Simulation summary

near-interface O vacancy with 2 N substituted for 2 O beside it, for amorphous HfO2 on amorphous InGa3Zn2O8, depth in a-HfO2 = 0.2 Å, relative to interface 1
functional: r²SCAN
remark: one site in one model; shallow levels aren't counted; includes a wider rearrangement of the stack; the defect moves or rebonds away from this site; a nearby site is lower; a lower state of another sort isn't counted; a more oxidized form may be more stable
stable charge state q at EF = EV (amorphous InGa3Zn2O8): 6 e

V_O–N complex near the a-Al2O3/a-InGa3Zn2O8 interface, depth in a-Al2O3 = 5.2 Å, relative to interface 1
functional: r²SCAN
remark: one site in one model; shallow levels aren't counted; the defect moves or rebonds away from this site; includes a wider rearrangement of the stack; a more oxidized form may be more stable
stable charge state q at EF = EV (amorphous InGa3Zn2O8): 5 e